DFT results

- gaseous SiH2(PH3), name: dihydrido(phosphine)silicon: ωB97M-V//ωB97X-D3(BJ) weight of Si-centered 3p orbitals in the fragmented anion's excess-electron orbital 93 %, weight of P-centered 3p orbitals in the fragmented anion's excess-electron orbital 5 %, spatial extent (rms radius) of the excess-electron orbital in the fragmented anion 2.2 Å